Task: estimate the r²SCAN on HSE06 geometries result for a complex of substitutional F on the O site and substitutional F on the O site in α-quartz SiO2 (charge +1, spin 1/2, about C1 symmetry, nucleus: O with 2 Si at 1.59 to 1.63 Å, 1.59 Å from the atom with the most spin, the higher in isotropic coupling's size of 2 such) (remark: this charge is never the stable one).
Answer: oxygen-17 quadrupole coupling constant (QCC) -4.75 MHz and Voronoi atomic spin population ρ 0.085 electrons